Calculated properties

[r²SCAN] regular C-C bond with added NH near the interface of SiO2 on the polar faces of 4H-SiC (model 4), 1.1 Å deep in 4H-SiC, interface 1, Si-face (0001) 4H-SiC/SiO2 (remark: one site in one model; a lower structure may be missing; the defect moves or rebonds away from this site; its depth differs with its charge; the same calculation in HSE06 missed its lab check): +1/0 trap level above the valence band edge of 4H-SiC = 0.33 eV